Calculated properties

Crystal; Space group; Functional; Frequency of the lowest Γ-point optical mode (negative values denote imaginary frequencies) [1/cm]
Nb₃GaC₂; P6₃/mmc, No. 194; DFT-HSE06; 64.12
SnGaCl₅; Immm, No. 71; SevenNet-l3i5 (machine-learned potential); -97.29